DFT results

r2SCAN+rVV10 predicts that monoclinic Ni₃Ru₄Cu [P2/m] has a mean atomic volume of 12.2 Å³ per atom.